compound & space group & case & method & result \\
\hline
cubic ZnBe$_3$Se$_4$ & P$\bar{4}$3m & - & M11 & calculated direct gap E$_g$,dir 7.764 eV \\
monoclinic Al$_3$Ag & P2$_1$/m & - & r2SCAN & calculated bandgap 0.00 eV \\
tetragonal GaRb$_4$I$_5$ & I4 & - & r2SCAN & electron band mass 0.65 m_0 \\
hexagonal CaHSCl & P6$_3$mc & at the lattice parameters of SrHSCl & r2SCAN & static k value 6.8 \\